1. amorphous oxide with a metal composition of In:Ga:Zn = 3:1:1, O atom (bonded to 1 In, 1 Ga and 1 Zn; 3.21 Å from the defect) at interstitial H (charge -1; as a hydroxyl; nearest metals In at 2.3 Å, Zn at 2.3 Å, Zn at 2.6 Å, In at 2.7 Å and In at 2.8 Å): r²SCAN (remark: such values missed their lab check; a learned potential made the glass; it may ionize in a larger cell; metals trap two of the electrons, and in HSE06 such forms are almost never as stable as charge +1) ¹⁷O quadrupolar coupling constant C_Q 4.97 MHz, quadrupolar asymmetry parameter ηQ 0.79
2. amorphous oxide with a metal composition of In:Ga:Zn = 1:4:1, O atom (bonded to 1 In, 1 Ga and 1 Zn; 3.09 Å from the defect) at an O vacancy holding one H (charge +1; as H on metal; the missing O was bonded to 2 Ga and 1 Zn; nearest metals Zn at 1.6 Å, Ga at 1.7 Å, Ga at 3.1 Å, Ga at 3.1 Å and Ga at 3.3 Å): r²SCAN (remark: such values missed their lab check; a learned potential made the glass) ¹⁷O quadrupolar coupling constant C_Q 4.84 MHz, quadrupolar asymmetry parameter ηQ 0.54